First-principles data

| crystal | space group | system | functional | remark | result | experiment |
|---|---|---|---|---|---|---|
| Ag$_2$GeHgSe$_2$Te$_2$ | C2, no. 5 | Ga$_\text{i}$ | a hydrogen-like model (on r²SCAN+rVV10's band mass) | a hydrogen-like estimate | defect's donor level, below the conduction-band bottom 0.01 eV | - |
| AlNi$_3$O$_6$ | P$\bar{3}$m1, no. 164 | - | r2SCAN | - | density 5.07 g/cm³; cohesive energy 5.04 eV/atom; states at Fermi level 0.22 per eV per atom | - |
| Rh$_2$Sn$_7$Sr$_3$ | Cmmm, no. 65 | - | r2SCAN | - | density 6.77 g/cm³; energy above competing phases 39 meV/atom; cohesive energy 3.85 eV/atom; states at Fermi level 0.51 per eV per atom | - |
| As$_8$B$_{15}$GaP$_8$ | C2, no. 5 | (20$\bar{3}$) slab | r2SCAN | - | surface energy 1.6 J/m2 | - |
| O$_{13}$Si$_4$V$_4$ | P$\bar{1}$, no. 2 | - | r²SCAN+U | - | volume 11 Å³/atom | - |
| GeRb$_2$Se$_3$ | C2/m, no. 12 | start: r²SCAN | G0W0@r²SCAN | - | least direct gap by G0W0 from r2SCAN 3.47 eV; excess of the least direct gap over the band gap by G0W0 from r2SCAN 0.11 eV | - |
| AlCNb$_3$ | Pm$\bar{3}$m, no. 221 | - | r2SCAN | - | formation energy -0.2 eV/atom | - |
| Hf$_4$N$_2$Si | Cmcm, no. 63 | (130) slab | RPBE | - | adsorption energy of H by RPBE -1.15 eV | - |
| IrNi$_3$Si$_8$ | Pm$\bar{3}$m, no. 221 | (111) slab, sites: 1 | RPA, on RPBE's structures | - | adsorption energy of H in the RPA -0.02 eV | - |
| Al$_2$Ni$_6$Tb$_3$ | Im$\bar{3}$m, no. 229 | (110) slab, non-spin-polarized | r2SCAN | - | surface energy 1.5 J/m2 | - |
| potassium dititanate | C2/m, no. 12 | - | r2SCAN | - | net magnetic moment 0.0 μB/atom | - |
| CsCl-type AgZn | - | - | r2SCAN | - | bulk modulus 109 GPa | - |
| wolframite-type scandium tantalate | P2/c, no. 13 | - | HSE06 (on a learned potential's structures, which DFT didn't relax again where its forces were small, with any size correction from that potential's own relaxations, and in HSE06's lattice) | here with no correction for the supercell's size | migration barrier for O by vacancies in all three directions, by HSE06 1.95 eV | - |
| CaP$_2$Zr | R$\bar{3}$m, no. 166 | - | r2SCAN | - | elongation of the equilibrium shape 1.05; flatness of the equilibrium shape 1; share of the equilibrium shape on its main form of face 100 %; mean surface energy of the equilibrium shape 0.70 J/m²; formation energy of a 5 nm particle -1.343 eV per atom; sphericity of the equilibrium shape 0.81 | - |
| Ba2Hf2Ta13O32 | R-3 | no spin | r2SCAN | - | volume 13 Å³/atom | - |
| CeNp$_3$O$_8$ | Cmmm, no. 65 | - | r2SCAN | - | largest atomic moment 2.66 μB; magnetisation 0.66 T; lead of parallel spins over the best other order 7 meV per magnetic atom | - |
| La3AuO | Pnma | - | r2SCAN | - | calculated band gap 0.0 eV | - |
| Ca$_2$Ni$_7$P$_4$ | Pmn2$_1$, no. 31 | - | r2SCAN | - | formation energy -0.8 eV/atom | - |
| Y2Ni7 | R-3m | - | r2SCAN | - | shear modulus 64 GPa; Young's modulus 169 GPa | - |
| C$_8$CrN$_{32}$Si$_{15}$ | P1, no. 1 | - | r2SCAN | - | bulk modulus 87 GPa | - |
| scheelite-type sodium pertechnetate | - | atoms: as cut, against: water | G0W0@r²SCAN | - | calculated band gap by G0W0 5.31 eV | - |
| InIrLu$_2$ | P4/mmm, no. 123 | (103) slab | r2SCAN | - | surface energy 1.2 J/m2 | - |
| Bi$_2$Ce$_3$S | Immm, no. 71 | - | r2SCAN | the magnetic order is undecided | net magnetic moment 0.6 μB/atom | - |
| IrO$_6$Sc$_3$ | R$\bar{3}$, no. 148 | - | r2SCAN | - | depth of the self-trapped hole's level 1.13 eV; hole self-trapping energy 0.452 eV | - |
| silver indium telluride chalcopyrite | - | - | HSE06+D3 | - | calculated band gap 1.1 eV | band gap 1.0 eV (bulk) |
| Nb36OsSi23 | Pmm2 | - | r2SCAN | - | formation energy -0.7 eV/atom | - |
| Ga$_2$InIr$_3$ | P$\bar{3}$m1, no. 164 | - | r2SCAN | - | bulk modulus 208 GPa | - |
| BeIn$_2$Se$_4$ | I$\bar{4}$2m, no. 121 | (102) slab | r²SCAN+rVV10 | - | surface energy 0.6 J/m2 | - |
| ZnAlAsSe | Pmm2 | - | r2SCAN | - | net magnetic moment 0.0 μB/atom | - |
| NiIrO4 | P2/c | (120) surface | r2SCAN | perhaps lowered by a distortion | surface energy 1.2 J/m2 | - |
| F$_{48}$Mo$_7$W | Immm, no. 71 | - | HSE06+D3 | - | formation energy -2.5 eV/atom | - |
| Bi$_{16}$Mg$_7$O$_{48}$Tl | Fmmm, no. 69 | - | PBEsol | - | volume 13 Å³/atom | - |